Computed values

| formula | case | functional | theoretical direct band gap [eV] | measured |
|---|---|---|---|---|
| beta-Ga2O3(100) slab | film thickness 6.1 Å | PBE0@PBE | 4.476 | bulk Ga2O3 (β, C2/m): smallest direct gap = 4.9 eV (ARPES) |